r2SCAN meta-GGA predicts that Pb₂Sn₃HgTe₆ (C2/m) (under uniaxial strain of -0.8% in the [010] direction) (remark: doubtful) has an energy relative to the unstrained cell of 0.385 meV/atom.
HSE06 hybrid DFT predicts that Ba₃Ag₂Sb₄ (C2/m) (+3% shear, axes [001] and [010]) has an energy relative to the unstrained cell of 1.305 meV/atom and a shear stress of 0.407 GPa.
r2SCAN meta-GGA predicts that Ti₃Mo₅ (P4/mmm) (+2.4% equibiaxial strain in (110)) (remark: doubtful) has an energy relative to the unstrained cell of 12.49 meV/atom.
r2SCAN meta-GGA predicts that CuAg₅ (Cmmm) (+1.5% equibiaxial strain in (001)) has an energy relative to the unstrained cell of 1.344 meV/atom and a mean in-plane stress, positive in tension of 0.746 GPa.
PET-OMat-S (machine-learned potential) predicts that Ti2SiGe (Pmmm) (+4.5% shear strain between [001] and [100]) has an energy relative to the unstrained cell of 4.657 meV/atom and a shear stress of 2.262 GPa.
rigid-ion Morse (force field) predicts that 3R-ScCuO₂ (+4.5% biaxial strain in (112̄0), no Poisson relaxation) has an energy relative to the unstrained cell of 59.84 meV/atom and a mean in-plane stress, positive in tension of 14.36 GPa.
DFT (PBEsol) predicts that Mn3FeAl4 (P4/mmm) (-3% uniaxial strain along [001]) has an energy relative to the unstrained cell of 3.498 meV/atom and a uniaxial stress, positive in tension of -2.722 GPa.
DFT (PBEsol) gives V2MoSn (Ama2) (-1.5% biaxial strain in the (010) plane) an energy relative to the unstrained cell of 7.069 meV/atom and a mean in-plane stress, positive in tension of -4.907 GPa.
vdW-DF2 gives Sr₃Mg₂P₄ (C2/m) (-1% equibiaxial strain in (100)) an energy relative to the unstrained cell of 1.776 meV/atom and a mean in-plane stress, positive in tension of -1.076 GPa.
DFT-LDA gives Ca₂H₃Br (P3̄m1) (under uniaxial strain of +1.6% in the [0001] direction) an energy relative to the unstrained cell of 0.737 meV/atom and a uniaxial stress, positive in tension of 1.410 GPa.
PET-OMat-S (machine-learned potential) predicts that ordered In₀.₇₅Ga₀.₂₅As₀.₂₅Sb₀.₇₅ (R3m) (-0.8% equibiaxial strain in (101̄0)) has an energy relative to the unstrained cell of 1.040 meV/atom and a mean in-plane stress, positive in tension of -0.617 GPa.
r2SCAN meta-GGA gives ordered Ba₀.₅Sr₀.₅Nb₂O₆ (P2/m) (-2.4% equibiaxial strain in (100)) an energy relative to the unstrained cell of 9.192 meV/atom and a mean in-plane stress, positive in tension of -4.306 GPa.
PET-OMat-S (machine-learned potential) gives corundum-type titanium sesquioxide (under uniaxial strain of +1.5% in the [11̄00] direction) an energy relative to the unstrained cell of 1.308 meV/atom and a uniaxial stress, positive in tension of 2.597 GPa.
CHGNet 0.3.0 (machine-learned potential) predicts that CsNpCuS₃ (Cmcm) (under uniaxial strain of +2% in the [010] direction) has an energy relative to the unstrained cell of 0.601 meV/atom and a uniaxial stress, positive in tension of 0.391 GPa.
MACE-MPA-0 (machine-learned potential) gives Mn₂Au₃ (I4/mmm) (+3% biaxial strain in (001), no Poisson relaxation) an energy relative to the unstrained cell of 19.13 meV/atom and a mean in-plane stress, positive in tension of 5.550 GPa.
HSE06 hybrid DFT predicts that barium cuprate (BaCuO₂) (Cmmm) (uniaxial strain ∥ [010]: +1.6%, transverse dimensions constant) has an energy relative to the unstrained cell of 3.016 meV/atom and a uniaxial stress, positive in tension of 3.901 GPa.
DFT (PBEsol) predicts that PtCu3 (P4/nmm) (+2.4% biaxial strain in the (001) plane) (remark: doubtful) has an energy relative to the unstrained cell of 3.758 meV/atom.
Stillinger-Weber (force field) gives ordered Hg₀.₆Zn₀.₄S (I4̄m2) (under uniaxial strain of +0.5% in the [001] direction) an energy relative to the unstrained cell of 0.096 meV/atom and a uniaxial stress, positive in tension of 0.272 GPa.
r2SCAN meta-GGA gives In₄BAs₃Sb₂ (Cm) (-1% equibiaxial strain in (001)) an energy relative to the unstrained cell of 1.887 meV/atom and a mean in-plane stress, positive in tension of -1.066 GPa.
r2SCAN+D3(BJ) gives C13H10N4O5 (C2) (-3% biaxial strain in the (010) plane) an energy relative to the unstrained cell of 2.361 meV/atom and a mean in-plane stress, positive in tension of -1.461 GPa.
rVV10 predicts that C₄H₈N₁₀O₈ (P1̄) (+1.6% biaxial strain in (010), no Poisson relaxation) has an energy relative to the unstrained cell of 0.726 meV/atom and a mean in-plane stress, positive in tension of 0.719 GPa.
DFT (PBEsol) predicts that Fe₃CoPt₂ (P2/m) (-1.2% equibiaxial strain in (010)) (remark: doubtful) has an energy relative to the unstrained cell of 4.377 meV/atom.
OFR2 predicts that NiAs-type aluminium arsenide (P6₃/mmc) (under uniaxial strain of +2% in the [0001] direction) (remark: doubtful) has an energy relative to the unstrained cell of 1.833 meV/atom.
Vashishta (force field) predicts that beta-cristobalite SiO2 (I-42d) (+6.75% shear strain between [100] and [001]) has an energy relative to the unstrained cell of 4.078 meV/atom and a shear stress of 1.359 GPa.
MACE-MPA-0 (machine-learned potential) gives Sr9Cd4Bi9 (Pbam) (+2% biaxial strain in the (010) plane, other dimensions held) an energy relative to the unstrained cell of 5.704 meV/atom and a mean in-plane stress, positive in tension of 1.213 GPa.
r2SCAN meta-GGA gives wurtzite indium(III) arsenide (P6₃mc) (under uniaxial strain of +1% in the [0001] direction) an energy relative to the unstrained cell of 0.859 meV/atom and a uniaxial stress, positive in tension of 1.019 GPa.
EAM (force field) gives gamma-titanium monoaluminide (P4/mmm) (uniaxial strain ∥ [001]: +1%, transverse dimensions constant) an energy relative to the unstrained cell of 1.098 meV/atom and a uniaxial stress, positive in tension of 2.105 GPa.
r2SCAN meta-GGA gives triclinic disilver dimolybdate (-1% equibiaxial strain in (100)) an energy relative to the unstrained cell of 0.709 meV/atom and a mean in-plane stress, positive in tension of -0.876 GPa.
EAM (force field) predicts that W4Mo3 (I4/mmm) (-1% uniaxial strain along [110]) has an energy relative to the unstrained cell of 1.808 meV/atom and a uniaxial stress, positive in tension of -3.646 GPa.
MACE-MPA-0 (machine-learned potential) gives Ba4MgAgSn4 (Cm) (+6.75% shear strain between [100] and [010]) an energy relative to the unstrained cell of 7.952 meV/atom and a shear stress of 1.062 GPa.
PET-OMat-S (machine-learned potential) gives wurtzite indium(III) nitride (P6₃mc) (+1.12% shear, axes [11̄00] and [112̄0]) an energy relative to the unstrained cell of 0.359 meV/atom and a shear stress of 0.636 GPa.
PET-OMat-S (machine-learned potential) predicts that Mo₅Ge₃ (I4/mcm) (under uniaxial strain of -1.5% in the [110] direction) has an energy relative to the unstrained cell of 3.149 meV/atom and a uniaxial stress, positive in tension of -4.481 GPa.